DFT results

When KH3As4O12 (P1, No. 1) is calculated with DFT (r2SCAN), the atomic volume is 12.1 Å³/atom.
We ran DFT (r2SCAN) on C14 LuMg2 and found that its CIELAB lightness L* is 76, its a* value is 6, its b* value is -9 and its CIELAB chroma is 11.
We ran DFT (r2SCAN) on SrCa2SbO6 (P1, No. 1) and found that its shear modulus G is 45.4 GPa, its Young's modulus is 119 GPa, its Poisson's ratio ν is 0.31, its ρ is 4.35 g/cc, its K is 98.9 GPa and its A^U is 0.42.
We ran r2SCAN+rVV10 on Na5AgAs2 (P63/mmc, No. 194) and found that its minimum Ag–As interatomic distance is 2.46 angstrom, its minimum Na–Ag interatomic distance is 2.92 angstrom and its minimum Na–As interatomic distance is 2.93 angstrom.
We ran r2SCAN+rVV10 shifted to the HSE06 gap on Mg3SnBr8 (R-3m, No. 166) and found that its refractive index perpendicular to the c axis at 589 nm is 2.07 and its c-axis refractive index at 589 nm is 2.00.
When FrRb2SiF7 (P4/mbm, No. 127) is calculated with DFT (r2SCAN), the heat of formation is -3.31 eV/atom.
When K3SbS4 (I-43m) is calculated with r2SCAN+rVV10, the number of electrons in occupied 3p states per K atom is 6.0, the potassium 3p band centre (filled states only, valence band top at zero) is -12.60 eV, the number of electrons in occupied 5s states per Sb atom is 1.3, the antimony 5s band centre (filled states only, valence band top at zero) is -9.95 eV, the number of electrons in occupied 5p states per Sb atom is 2.5 and the number of electrons in occupied 3p states per S atom is 4.9.
We ran DFT (r2SCAN) on BaSrMg10 (Pmmm, No. 47) and found that its ρλ along the worst axis is 19.9 ×10⁻¹⁶ Ω m².
When CaMnSn (P4/nmm, No. 129) is calculated with DFT (r2SCAN), the convex hull distance ΔE_hull is 0.0 meV/atom, the crystal binding energy relative to isolated atoms is 3.40 eV/atom, the ρ is 4.71 g/cc and the formation energy with SOC is -0.544 eV/atom.
When C22H32CuF2N4O6 (P-1) is calculated with r2SCAN+rVV10, the mean Bader charge on nitrogen atoms is -1.13 e, the mean Bader charge on hydrogen atoms is 0.17 e, the mean Bader charge on copper atoms is 1.07 e, the mean Bader charge on carbon atoms is 0.32 e, the mean Bader charge on oxygen atoms is -1.26 e and the mean Bader charge on fluorine atoms is -0.69 e.
When HgFe(SCN)4 (I-4, No. 82) is calculated with DFT (r2SCAN), the magnetic moment on the iron atom is 3.22 μ_B.
We ran DFT (r2SCAN) on Rb3TlTe2O8 (P-3m1, No. 164) and found that its electron effective mass m_n* (density of states) is 0.66 m_0, its effective DOS N_c (T = 300 K) is 1.3e+19 cm^-3, its E_CB2 − E_CB1 is 1.46 eV, its hole effective mass is 3.3 m_0, its DOS effective mass m*_DOS (holes) is 7.8 m_0 and its effective density of states for holes at T = 300 K is 5.5e+20 cm^-3.
We ran DFT (r2SCAN) on Ca2IrO4 (Pbca, No. 61) and found that its effective mass of electrons is 10.00 m_0.
We ran DFT (r2SCAN) on Nd2Al3Ge4 (Cmce, No. 64) and found that its average imaginary part of the interband relative permittivity (800–2500 nm) is 42.
When K2InVCl6 (P-1) is calculated with r2SCAN+U+rVV10, the effective mass of electrons is 4.00 m_0.
We ran DFT (r2SCAN) on Nb4NiSi (I422, No. 97) and found that its unscreened free-carrier plasma energy ħω_p is 2.65 eV, its first (lowest) plasmon energy is 19.85 eV, its solar absorptance of an opaque sample is 41 %, its visible light transmittance of a 10 nm film is 18 %, its energy width ΔE of the hyperbolic window is 0.00 eV and its average imaginary part of the interband relative permittivity (800–2500 nm) is 51.
We ran DFT (r2SCAN) on NbRh3In2 (P4/mmm) and found that its mean Nb Bader volume is 13.6 Å3, its mean Rh Bader volume is 17.9 Å3 and its mean In Bader volume is 14.9 Å3.
When CaFe6As4 (P-6m2, No. 187) is calculated with DFT (r2SCAN), the heat of formation is -0.21 eV/atom.
When BaHfPt (P4/nmm) is calculated with DFT (r2SCAN), the CIELAB lightness L* is 71, the a* value is 4, the b* value is 6 and the CIELAB chroma is 7.
We ran r2SCAN+rVV10 on LaAuBi (C2/m) and found that its Fermi-level DOS projected onto La 5d orbitals (per eV per La atom) is 0.67, its Fermi-level DOS projected onto La 4f orbitals (per eV per La atom) is 0.049, its Fermi-level DOS projected onto Au 5d orbitals (per eV per Au atom) is 0.053, its Fermi-level DOS projected onto Bi 6s orbitals (per eV per Bi atom) is 0.010 and its Fermi-level DOS projected onto Bi 6p orbitals (per eV per Bi atom) is 0.11.
When Mg5Nb3N8 (R-3m, No. 166) is calculated with DFT (r2SCAN), the real relative permittivity (n² − k²) at 633 nm is 8.1 and the ε_2 at 633 nm is 2.1.
We ran DFT (r2SCAN) on CrNi12Ge3 (P4/mmm, No. 123) and found that its shear modulus G is 93.4 GPa, its Young's modulus is 244 GPa, its Poisson's ratio ν is 0.31, its ρ is 9.20 g/cc, its K is 211 GPa and its A^U is 0.59.
When Sr2Pd4Sn3As (P-4m2) is calculated with DFT (r2SCAN), the ρλ along the worst axis is 49.6 ×10⁻¹⁶ Ω m².
When Rb2LiGdF6 (Fm-3m, No. 225) is calculated with DFT (r2SCAN), the atomic volume is 15.9 Å³/atom.
We ran r2SCAN+rVV10 on K3Bi3MnSe8 (R-3m) and found that its net magnetic moment μ is 0.00 μB per atom.
When LiAgSr2Br6 (R3, No. 146) is calculated with r2SCAN+rVV10 shifted to the HSE06 gap, the RI (long-wavelength limit) is 1.81, the optical dielectric constant is 3.29, the n at 589 nm is 1.85, the zero-frequency electronic birefringence Δn(0) is 0.010, the optical birefringence at 589 nm is 0.011 and the Abbe number is 33.
We ran DFT (r2SCAN) on La2Rh2Ga (C2/c, No. 15) and found that its real relative permittivity (n² − k²) at 633 nm is 1.2 and its ε_2 at 633 nm is 20.
We ran r2SCAN+U on BaCuCoF6 (C2, No. 5) and found that its linear pressure coefficient of E_g is -9.9 meV/GPa, its calculated dE_g/d ln V is 0.61 eV, its calculated change in the smallest direct energy gap per unit volumetric strain is 0.58 eV, its volume dependence of the magnetic moment, ∂ln m/∂ln V is 0.02 and its K is 61.5 GPa.
We ran DFT (r2SCAN) on Ca5Ga2Al (I4/mcm, No. 140) and found that its magnitude of the Al quadrupole coupling constant is 1.61 MHz and its highest nuclear quadrupole resonance frequency of aluminum is 0.483 MHz.
We ran r2SCAN+SOC on LuMg2MnH8 (P-3m1, No. 164) and found that its valence-band spin splitting is 0.00 meV, its valence-band spin-splitting constant is 0.00 eV Å, its spin-splitting energy ΔE (CB) is 0.00 meV and its conduction-band spin-splitting coefficient α is 0.00 eV Å.
We ran DFT (r2SCAN) on LaMgGeF (P4/nmm, No. 129) and found that its calculated minimum direct energy gap is 0.30 eV.
We ran r2SCAN+rVV10 on LaZrBi3 (Pbcm, No. 57) and found that its magnitude of the Zr quadrupole coupling constant is 32.8 MHz and its highest nuclear quadrupole resonance frequency of zirconium is 9.83 MHz.